crystal, symmetry, case, functional, remark, result
tetragonal LaNb₂Al₄, "I4/mmm, #139", -, PET-MAD-S 1.6 (machine-learned potential), -, heat of formation -0.44 eV/atom
orthorhombic MoPd₂, "Cmcm, #63", "(100) face, t_film = 12.3 Å", EAM (force field), -, surface energy per unit area 1.50 J/m^2
hexagonal Ni₃N, -, "(11-20) face, t_film = 6.8 Å", GAM, doubtful: it includes the strain energy of another functional's geometry, surface energy per unit area 1.56 J/m^2
triclinic Zr₅TiC₆, "P-1, #2", -, DFT (LDA), -, mean density of states in a window of roughly ±0.4 eV centred on EF 0.163 states/eV per atom
tetragonal Mn₃Si₄, "I4/mmm, #139", -, DFT (r2SCAN), -, magnetization M 0.12 μB/atom
Hg2ZnSTe2, I-4m2, "(100) surface, 4.3 Å film", DFT (PBEsol), -, electron affinity χ 4.09 eV
ScCoIn5, P4/mmm, "neutral In vacancy (11-fold site), 28-atom cell, from the pure elements", hybrid DFT (HSE06), doubtful: it includes the strain energy of another functional's geometry, E_form 1.01 eV
cubic Cr₆PdRh, "Pm-3, #200", -, DFT (r2SCAN), -, volume 12.3 Å^3/atom
tetragonal CaZn₂AlSi, "I-4m2, #119", -, DFT (r2SCAN), -, mean density of states in a window of roughly ±0.4 eV centred on EF 0.204 states/eV per atom
tetragonal SrLa₂Sn₂, "P4/mbm, #127", -, HISS, -, calculated Eg 0.00 eV
beta-W, -, "substitutional vanadium (12-fold site), substituted fraction x = 1/32", DFT (r2SCAN), doubtful: it includes the strain energy of another functional's geometry, energy of substitution -0.13 eV
YAgS2, P3m1, -, DFT (r2SCAN), -, volume 23.4 Å^3/atom
cubic CaTcF₆, "Fm-3m, #225", -, SevenNet-l3i5 (machine-learned potential), -, G_VRH 23.46 GPa; VRH-averaged elastic modulus E 62.58 GPa; elastic stiffness constant C11 146.9 GPa; elastic stiffness constant C12 20.62 GPa; elastic stiffness constant C44 10.30 GPa; Poisson's ratio (Voigt–Reuss–Hill average) 0.334
Sc5Si2Te2, Cmce, "(110) surface, 12.9 Å film", DFT (r2SCAN), -, work function φ 3.84 eV
U2Rh2In, P4/mbm, "(100) surface, 3.8 Å film", MACE-MPA-0 (machine-learned potential), -, surface energy per unit area 1.48 J/m^2
VCo3Ni3, P63/m, "(0001) surface, 10.0 Å film", DFT (PBEsol), doubtful, work function φ 5.08 eV
tetragonal BeZnTe₂, "I-42d, #122", "Ga_Zn, substituted fraction x = 1/8", r²SCAN+D4, doubtful, net magnetic moment of the simulation cell (spin only) 0.111 μ_B; maximum spin magnetic moment on a single atom 0.030 μ_B
orthorhombic CaIn₂SnBi₂, "Pmc2₁, #26", "(010) face, t_film = 10.7 Å", N12, -, mean density of states in a window of roughly ±0.2 eV centred on EF 0.385 states/eV per atom
zinc-blende GaAs, F-43m, "Ti substituting for Ga, 1 in 16", DFT (PBEsol), -, energy of substitution 0.81 eV
tetragonal BaAu₃Si, "I4mm, #107", "(100) face, t_film = 7.0 Å", r²SCAN+SOC, doubtful: it includes the strain energy of another functional's geometry, surface energy per unit area 0.74 J/m^2
orthorhombic Zr₅In₃, "Cmmm, #65", -, PET-OMAD-S (machine-learned potential), -, B0 95 GPa
triclinic ordered Sn₀.₂Ge₀.₆Si₀.₂, "P1, #1", -, DFT (PBEsol), -, lattice parameter a 4.097 Å; lattice constant b 4.097 Å; c-axis length 16.95 Å
Pu2Pd2In, P4/mbm, "(100) surface, 11.1 Å film", PBEsol+SOC, not the ground state, magnetization M 2.00 μB/atom
monoclinic CuSn₂GaO₄, "C2/m, #12", "S_O (next to 1 Ga and 3 Sn), substituted fraction x = 1/16", hybrid DFT (HSE06), doubtful: it includes the strain energy of another functional's geometry, energy of substitution 2.97 eV